substitutional In on an Hf site near the amorphous HfO₂/amorphous In₃GaZn₂O₈ interface (z = 5.6 Å into a-HfO₂ (z = 0 at interface 2), bonding neighbors: 6 O) was studied in HISS (remark: one site in one model; shallow levels aren't counted), where its preferred charge state for a Fermi level at the valence band top of amorphous In₃GaZn₂O₈ equals 1 e and its stable charge state at the CBM of amorphous In₃GaZn₂O₈ equals -1 e.